We ran DFT (PBEsol) on BaCaBeSb2 (Cmc21) (-1.6% biaxial strain in the (100) plane) (remark: without LO-TO splitting) and found that its top zone-centre optical mode is 376 cm⁻¹.
We ran DFT (PBEsol) on C1 In1 Ti1 V1 (P-6m2) (remark: without LO-TO splitting) and found that its top zone-centre optical mode is 678 cm⁻¹.
When Bi2 Cs1 Mg2 Rb1 (P4mm) is calculated with DFT (PBEsol) (remark: without LO-TO splitting), the top zone-centre optical mode is 239 cm⁻¹.
We ran r2SCAN meta-GGA on Ge5Si2C (Cmm2) (remark: without LO-TO splitting) and found that its top zone-centre optical mode is 581 cm⁻¹.
We ran HISS+SOC on F6 Hg1 In1 Rb1 (P312) (remark: without LO-TO splitting) and found that its top zone-centre optical mode is 489 cm⁻¹.
When Co1 Ni2 Pt2 (I4mm) is calculated with EAM (force field) (remark: without LO-TO splitting), the top zone-centre optical mode is 275 cm⁻¹.
We ran DFT (PBEsol) on Al1 Cu2 Ti1 (Fm-3m) ((001) in-plane biaxial strain of +1.6%) (remark: without LO-TO splitting) and found that its top zone-centre optical mode is 304 cm⁻¹.
When O4 Pb3 Zn1 (Pmm2) (fixed ZnSn<sub>3</sub>O<sub>4</sub> cell) is calculated with r2SCAN+rVV10 (remark: without LO-TO splitting), the top zone-centre optical mode is 657 cm⁻¹.